SrNiPtZn2 (space group Cmcm) / r2SCAN meta-GGA (remark: doubtful) / mean density of states in a window of roughly ±0.2 eV centred on EF 0.330 states/eV per atom
ZnSb2 (space group I4122) / PET-OMat-S (machine-learned potential) / E_f 0.0 eV/atom
Y3AuZn2 (space group P4/mmm) / DFT (PBEsol) / mean density of states in a window of roughly ±0.2 eV centred on EF 0.816 states/eV per atom / Voigt–Reuss–Hill shear modulus 36.08 GPa / Young's modulus (Voigt–Reuss–Hill average) 93.12 GPa / single-crystal elastic constant C11 109.7 GPa / single-crystal elastic constant C12 59.03 GPa / single-crystal elastic constant C13 55.53 GPa
monoclinic Zn₂P (space group C2/m) / DFT-LDA / mean density of states in a window of roughly ±0.4 eV centred on EF 0.268 states/eV per atom